r²SCAN run on Mg6SiO8 (Fm-3m) finished: ε_STH − ε_VBM = 2.43 eV, energy gain upon hole self-trapping = 0.828 eV
r²SCAN run on orthorhombic calcium fluoride (Pnma, orthorhombic) finished: ε_STH − ε_VBM = 4.71 eV, energy gain upon hole self-trapping = 1.856 eV
r2SCAN+rVV10 run on B1 potassium fluoride finished: ε_STH − ε_VBM = 4.23 eV, energy gain upon hole self-trapping = 1.147 eV
r²SCAN run on rhombohedral LiPbF3 (R3c, rhombohedral) finished: ε_STH − ε_VBM = 3.05 eV, energy gain upon hole self-trapping = 1.27 eV, hole polaron migration barrier = 0.504 eV
r²SCAN run on Hf15SiO32 (P1) finished: ε_STH − ε_VBM = 2.29 eV, energy gain upon hole self-trapping = 0.882 eV
r²SCAN run on orthorhombic Ca2BiO2(AsO4) (Cmc21, orthorhombic) finished: ε_STH − ε_VBM = 1.24 eV, energy gain upon hole self-trapping = 0.529 eV
r2SCAN+rVV10 run on monoclinic HfSe2I2 (C2/m, monoclinic) finished: ε_STH − ε_VBM = 0.47 eV, energy gain upon hole self-trapping = 0.15 eV
r²SCAN run on inverse spinel zinc orthostannate (Imma, orthorhombic) finished: ε_STH − ε_VBM = 0.94 eV, energy gain upon hole self-trapping = 0.284 eV
r²SCAN run on tetragonal Al2SeS2 (I41md, tetragonal) finished: ε_STH − ε_VBM = 0.69 eV, energy gain upon hole self-trapping = 0.26 eV
r²SCAN run on orthorhombic Na2MgSi2O6 (Fdd2, orthorhombic) finished: ε_STH − ε_VBM = 2.50 eV, energy gain upon hole self-trapping = 1.038 eV
r²SCAN run on Cs2CeO3 (Cmc21) finished: ε_STH − ε_VBM = 1.24 eV, energy gain upon hole self-trapping = 0.51 eV
r2SCAN+rVV10 run on orthorhombic La3N2Cl3 (Cmcm, orthorhombic) finished: ε_STH − ε_VBM = 0.62 eV, energy gain upon hole self-trapping = 0.235 eV